Within DFT (r2SCAN), HfSnPtSe3S3 (space group P1) (remark: doubtful) is found to have an average electron effective mass of 0.68 m₀.

Within mBJ, Ag2SnS2Te (space group Cmc21) is found to have an average electron effective mass of 0.18 m₀.

tetragonal CsCuC$_{2}$ (cesium copper carbide) (space group P4/mmm) was studied in SCAN, where its average electron effective mass equals 0.44 m₀.

rhombohedral LiLuO$_{6}$Si$_{2}$ (space group R$\bar{3}$) was studied in DFT-LDA, where its average electron effective mass equals 0.62 m₀.

Ga2S2BrI (space group Pmm2) was studied in MVS, where its average electron effective mass equals 0.45 m₀.

monoclinic ClI$_{3}$Tl$_{4}$ (space group Cm) was studied in r²SCAN+rVV10, where its average electron effective mass equals 0.38 m₀.

Within GAM, triclinic K$_{2}$SSb$_{2}$Se$_{3}$ (space group P1) is found to have an average electron effective mass of 0.48 m₀.

Within HSEsol, rhombohedral Cd$_{6}$MgSe$_{3}$Te$_{4}$ (space group R3m) is found to have an average electron effective mass of 0.11 m₀.

PbSnZn2Te4 (space group I-4) was studied in HSE12+SOC, where its average electron effective mass equals 0.44 m₀.

Within DFT-LDA, tetragonal RbLiCdSe$_{2}$ (rubidium lithium cadmium selenide) (space group I$\bar{4}$m2) is found to have an average electron effective mass of 0.16 m₀.

Within AM05, triclinic AgAuCs$_{2}$KP$_{2}$Rb (space group P1) (remark: doubtful) is found to have an average electron effective mass of 0.35 m₀.

Within DFT (PBEsol), orthorhombic AlAs$_{2}$B$_{3}$P$_{2}$ (space group Fmm2) is found to have an average electron effective mass of 0.34 m₀.

rhombohedral B$_{2}$Ba$_{2}$O$_{6}$Sr (space group R$\bar{3}$m) was studied in DFT-LDA, where its average electron effective mass equals 0.53 m₀.

orthorhombic Cd$_{2}$SrS$_{3}$ (cadmium strontium sulfide) (space group Immm) was studied in SOGGA11, where its average electron effective mass equals 0.16 m₀.

tetragonal CsK$_{3}$H$_{4}$ (cesium potassium hydride) (space group I4/mmm) was studied in WC, where its average electron effective mass equals 0.52 m₀.

Y2Se2Te (space group P-3m1) was studied in DFT-LDA, where its average electron effective mass equals 0.38 m₀.

Cd6Zn2SSe7 (space group P3m1) was studied in rev-vdW-DF2, where its average electron effective mass equals 0.05 m₀.

Within r²SCAN+D3(BJ)-ATM, orthorhombic K$_{2}$Rb$_{2}$SSe (space group Pmn2$_{1}$) is found to have an average electron effective mass of 0.30 m₀.

Cu3NbSeTe3 (space group R3m) was studied in DFT (r2SCAN), where its average electron effective mass equals 0.99 m₀.

Within DFT (PBEsol), orthorhombic Ba$_{3}$H$_{4}$N$_{4}$Sr (space group Imm2) is found to have an average electron effective mass of 0.33 m₀.

cubic K$_{2}$SrOsO$_{6}$ (potassium strontium osmium oxide) (space group Fm$\bar{3}$m) was studied in DFT (r2SCAN), where its average electron effective mass equals 0.87 m₀.

monoclinic Ge$_{2}$LaO$_{10}$Sc$_{2}$Y (space group C2) was studied in DFT (r2SCAN), where its average electron effective mass equals 0.49 m₀.

Within WC, monoclinic Br$_{2}$CdClNa (space group P2$_{1}$/m) is found to have an average electron effective mass of 0.36 m₀.

Within DFT (r2SCAN), Cs3LuBrCl5 (space group P1) is found to have an average electron effective mass of 0.45 m₀.